Calculated properties

## gas-phase dissociative ionization e⁻ + MoO2(NEtMe) → MoO(NEtMe)⁺ + O + 2 e⁻
CCSD(T)//ωB97X-D3(BJ) results
remark: not checked against measurements; some of this molecule's thresholds have a large triples correction
thermodynamic threshold (T = 0 K): 13.91 eV

## gas-phase dissociative ionization e⁻ + SnH2(NMe2)2 → SnH2(NMe2) + NMe2⁺ (rearranged) + 2 e⁻
B2GP-PLYP-D3(BJ)//ωB97X-D3(BJ) results
remark: not checked against measurements
thermodynamic threshold (T = 0 K): 8.22 eV

## gas-phase ion-pair formation e⁻ + SbCl2(NEt2) → SbCl2⁻ + NEt2⁺ (rearranged) + e⁻
PBE0-D3(BJ)//ωB97X-D3(BJ) results
remark: not checked against measurements; a ground state's spin is unsure
thermodynamic threshold (T = 0 K): 5.66 eV

## the gas-phase dissociative ionization e⁻ + RhCp(vtms)(CO) → RhCp(CO) + SiMe3(vinyl)⁺ + 2 e⁻, vtms: vinyltrimethylsilane
ωB97M-V//ωB97X-D3(BJ) results
remark: not checked against measurements; a ground state's spin is unsure
thermodynamic threshold (T = 0 K): 11.06 eV

## gas-phase dissociative ionization e⁻ + GaMe3(OMe2) → GaMe2(OMe2)⁺ + CH3 + 2 e⁻
CCSD(T)//ωB97X-D3(BJ) results
remark: not checked against measurements
thermodynamic threshold (T = 0 K): 8.22 eV

## the gas-phase dissociative electron attachment e⁻ + MgCpCl → MgCl⁻ + Cp
ωB97M-V//ωB97X-D3(BJ) results
remark: not checked against measurements
thermodynamic threshold (T = 0 K): 2.01 eV

## gas-phase dissociative electron attachment e⁻ + SnMe2(tBu) → SnMe2 + tBu⁻
CCSD(T)//ωB97X-D3(BJ) results
remark: not checked against measurements
thermodynamic threshold (T = 0 K): 1.38 eV

## gas-phase DI process e⁻ + ZrCl3(NiPr2) → 2e⁻ + ZrCl3⁺ + NiPr2
r²SCAN-D4//ωB97X-D3(BJ) results
remark: not checked against measurements
thermodynamic threshold (T = 0 K): 11.53 eV

## the gas-phase dissociative ionization e⁻ + Sn(SMe)4 → Sn(SMe)3 + SMe⁺ (rearranged) + 2 e⁻
B2GP-PLYP-D3(BJ)//ωB97X-D3(BJ) results
remark: not checked against measurements
thermodynamic threshold (T = 0 K): 10.71 eV

## the gas-phase dissociative ionization e⁻ + P(NHMe)3 → P(NHMe)2 + NHMe⁺ (rearranged) + 2 e⁻
r²SCAN-D4//ωB97X-D3(BJ) results
remark: not checked against measurements
thermodynamic threshold (T = 0 K): 9.16 eV

## gas-phase dissociative ionization e⁻ + ZrF3(NMe2) → ZrF3 + NMe2⁺ (rearranged) + 2 e⁻
PBE0-D3(BJ)//ωB97X-D3(BJ) results
remark: not checked against measurements
thermodynamic threshold (T = 0 K): 9.65 eV

## SiF3(hmds) + e⁻ → SiF3 + hmds⁻ DEA channel in the gas phase, hmds: bis(trimethylsilyl)amido
PBE0-D3(BJ)//ωB97X-D3(BJ) results
remark: not checked against measurements
thermodynamic threshold (T = 0 K): 2.73 eV